At the r²SCAN level, A-type Sc₂O₃ shows an energy relative to the R3̄c phase of 91.02 meV/atom.